B2 TiOs (Pm-3m)
functional: DFT (PBEsol)
density of states N(E) averaged over approximately EF ± 0.2 eV: 0.213 states/eV per atom

Ga2AlP2As (P3m1)
functional: DFT (PBE)
CBM effective mass: 0.10 mₑ

Re2WMoO12 (P4mm), +0.8% biaxial strain parallel to (001)
functional: CHGNet 0.3.0 (machine-learned potential)
strain energy Es: 2.735 meV atom⁻¹
mean in-plane stress (negative in compression): 3.805 GPa

Pd2IrPtGe4 (Pm)
functional: DFT (PBEsol)
cell volume per atom: 15.7 Å³ per atom